DFT results

- Ti5TaN6 [#12]: SevenNet-l3i5 (machine-learned potential) cell volume per atom 10 Å³ per atom